Computed values

| Compound | Space group | Case | Functional | Remark | Result |
|---|---|---|---|---|---|
| Ga$_{9}$Mn$_{3}$Y | C2/m, no. 12 | uniaxially strained by -1.5% along [001] | r²SCAN | - | density of states within about 0.4 eV of the Fermi energy 0.421 states/eV per atom; spin polarisation of the electronic states near the Fermi level -24.18 %; largest local magnetic moment (spin contribution) 3.198 μB |
| AgTi | Fd$\bar{3}$m, no. 227 | - | AM05 | - | density of states within about 0.4 eV of the Fermi energy 1.569 states/eV per atom; spin polarisation of the electronic states near the Fermi level -0.64 %; largest local magnetic moment (spin contribution) 0.697 μB |
| MoNbSeTe3 | P3m1 | - | optB86b-vdW | - | density of states within about 0.4 eV of the Fermi energy 0.525 states/eV per atom; spin polarisation of the electronic states near the Fermi level -2.82 %; largest local magnetic moment (spin contribution) 0.281 μB |
| ordered Hf$_{0.125}$Zr$_{0.125}$Ti$_{0.75}$N | Fmmm, no. 69 | - | r²SCAN | - | density of states within about 0.4 eV of the Fermi energy 0.395 states/eV per atom |
| Ti$_{3}$WO$_{8}$ | Immm, no. 71 | under biaxial strain of +2.4% in the (001) plane, other dimensions fixed | r²SCAN | doubtful: the average over energy may be far from the value at the Fermi level itself, and can even change the other way | density of states within about 0.4 eV of the Fermi energy 0.398 states/eV per atom |
| Ta$_{7}$BaO$_{9}$ | P4/mmm, no. 123 | - | LDA | - | density of states within about 0.4 eV of the Fermi energy 0.228 states/eV per atom |
| Nb3Ru6AlNi2 | Immm | on the lattice of Nb3Ru6Ti2Al | r²SCAN+rVV10 | - | density of states within about 0.4 eV of the Fermi energy 1.114 states/eV per atom |
| ordered PtS$_{0.2}$Se$_{1.6}$Te$_{0.2}$ | P3m1, no. 156 | under biaxial strain of +2% in the (0001) plane, other dimensions fixed | r²SCAN-L | doubtful | density of states within about 0.4 eV of the Fermi energy 0.291 states/eV per atom |
| NbZrSe$_{3}$Te | Pm, no. 6 | under biaxial strain of +3% in the (001) plane, other dimensions fixed | r²SCAN+rVV10 | - | density of states within about 0.4 eV of the Fermi energy 0.562 states/eV per atom; E$_{strain}$ 18.83 meV atom⁻¹; mean biaxial stress (tension positive) 3.649 GPa |
| BaCuCrAs₂ | I4̄m2, No. 119 | spin spiral with a rotation angle of 120° | PBEsol | - | density of states within about 0.4 eV of the Fermi energy 0.763 states/eV per atom; largest local magnetic moment (spin contribution) 2.256 μB; energy relative to the ferromagnetically initialized state 230.0 meV per Cr atom |
| Cu$_{3}$AsTe$_{4}$ | Pmn2$_{1}$, no. 31 | (001) biaxial strain, ε = -1.5% | PBEsol+D3 | - | density of states within about 0.4 eV of the Fermi energy 0.472 states/eV per atom |
| C$_{18}$H$_{12}$CuS$_{12}$ | P$\bar{1}$, no. 2 | (010) biaxial strain, ε = +0.75% | PBEsol+D3(BJ) | - | density of states within about 0.4 eV of the Fermi energy 0.139 states/eV per atom |
| InMo$_{3}$Cr$_{2}$V$_{6}$ | Immm, no. 71 | - | LDA | - | density of states within about 0.4 eV of the Fermi energy 0.845 states/eV per atom |
| Bi$_{2}$Sn$_{3}$Se$_{3}$Te$_{3}$ | C2/m, no. 12 | - | LAK | - | density of states within about 0.4 eV of the Fermi energy 0.272 states/eV per atom |
| Ni$_{12}$Co$_{3}$Mn | P4/mmm, no. 123 | - | BEEF-vdW | - | density of states within about 0.4 eV of the Fermi energy 1.244 states/eV per atom; spin polarisation of the electronic states near the Fermi level -64.84 %; largest local magnetic moment (spin contribution) 3.295 μB |
| Cr3Pt13 | Amm2 | on the lattice of Cr3Ir13 | PBEsol | - | density of states within about 0.4 eV of the Fermi energy 1.075 states/eV per atom; spin polarisation of the electronic states near the Fermi level 32.98 % |
| Nb$_{2}$CN | P$\bar{3}$m1, no. 164 | (10$\bar{1}$0) biaxial strain, ε = -0.75% | PBEsol | - | density of states within about 0.4 eV of the Fermi energy 0.392 states/eV per atom; E$_{strain}$ 2.598 meV atom⁻¹; mean biaxial stress (tension positive) -5.059 GPa |
| RhIrSrO$_{6}$ | P$\bar{3}$1m, no. 162 | - | PBEsol | - | density of states within about 0.4 eV of the Fermi energy 0.738 states/eV per atom; spin polarisation of the electronic states near the Fermi level 2.63 %; largest local magnetic moment (spin contribution) 0.372 μB |
| Ni$_{4}$Co$_{15}$Fe | P4/mmm, no. 123 | pressure: 2.5 GPa | r²SCAN | - | density of states within about 0.4 eV of the Fermi energy 0.870 states/eV per atom; spin polarisation of the electronic states near the Fermi level -68.74 %; largest local magnetic moment (spin contribution) 2.830 μB |
| ScBi3Ru2O9 | C2/m | at 15 GPa | r²SCAN | - | density of states within about 0.4 eV of the Fermi energy 0.267 states/eV per atom; spin polarisation of the electronic states near the Fermi level -70.20 %; largest local magnetic moment (spin contribution) 0.725 μB |
| InCdPt$_{10}$ | Cmmm, no. 65 | (001) biaxial strain, ε = +1.6% | r²SCAN | - | density of states within about 0.4 eV of the Fermi energy 0.806 states/eV per atom; E$_{strain}$ 4.546 meV atom⁻¹; mean biaxial stress (tension positive) 2.651 GPa |
| OsMoKO$_{6}$ | P$\bar{3}$1m, no. 162 | - | r²SCAN | - | density of states within about 0.4 eV of the Fermi energy 0.403 states/eV per atom; spin polarisation of the electronic states near the Fermi level 20.06 %; largest local magnetic moment (spin contribution) 0.503 μB |
| PdNi5Te6Se2 | R3m | at 0.5 GPa | r²SCAN | - | density of states within about 0.4 eV of the Fermi energy 0.582 states/eV per atom |
| AlVZnO$_{4}$ | Imma, no. 74 | spin polarization neglected | BEEF-vdW | - | density of states within about 0.4 eV of the Fermi energy 0.629 states/eV per atom |
| Pt2GaS3 | Cm | on the lattice of Ni2GaS3 | PBEsol | - | density of states within about 0.4 eV of the Fermi energy 0.329 states/eV per atom |
| In$_{8}$N$_{4}$P$_{2}$SbAs | Cm, no. 8 | - | PBEsol | - | density of states within about 0.4 eV of the Fermi energy 0.137 states/eV per atom |
| LuBaP$_{2}$O$_{8}$ | P$\bar{3}$m1, no. 164 | pressure: 2 GPa | r²SCAN+SOC | - | density of states within about 0.4 eV of the Fermi energy 0.802 states/eV per atom |
| IrPd$_{2}$CoGe$_{8}$ | C2, no. 5 | - | LDA | - | density of states within about 0.4 eV of the Fermi energy 0.329 states/eV per atom |
| Bi$_{3}$La$_{6}$PTe$_{2}$ | C2/m, no. 12 | fixed La$_{6}$Bi$_{3}$PSe$_{2}$ cell | r²SCAN+SOC | - | density of states within about 0.4 eV of the Fermi energy 0.357 states/eV per atom |
| La8Hg2Ag | C2/m | - | MGGAC | - | density of states within about 0.4 eV of the Fermi energy 1.085 states/eV per atom |
| PdZrSb | Pnma, no. 62 | - | LDA | - | density of states within about 0.4 eV of the Fermi energy 0.501 states/eV per atom |
| GaCo$_{2}$Hf | P4$_{2}$/mmc, no. 131 | - | r²SCAN | - | density of states within about 0.4 eV of the Fermi energy 0.376 states/eV per atom; spin polarisation of the electronic states near the Fermi level 40.52 %; largest local magnetic moment (spin contribution) 0.848 μB |